DFT results

| Compound | Symmetry | Functional | Result |
|---|---|---|---|
| Al5N6 | Imm2 | r2SCAN | net magnetization 0.00 μB/atom |
| tetragonal Ir4Fe3V8 | P42/mnm | the learned potential PET-OMATPES, at its own relaxed structure and not DFT's | equilibrium volume predicted by a machine-learned interatomic potential 13.49 Å³/atom; formation energy from a machine learning potential at its own optimized geometries -0.341 eV/atom; ML-potential decomposition energy (negative if stable, all structures relaxed with the same potential) 114 meV atom⁻¹ |
| orthorhombic CdMgSi | Pnma | r2SCAN | crystallographic density Dx 4.58 g/cm³; energy above the lowest-energy combination of other phases 162 meV atom⁻¹; atomisation energy per atom 2.42 eV/atom; electronic density of states at the Fermi level N(EF) 0.17 per eV per atom |
| tetragonal AlAgV2 | P4/nmm | r2SCAN | net magnetization 0.00 μB/atom |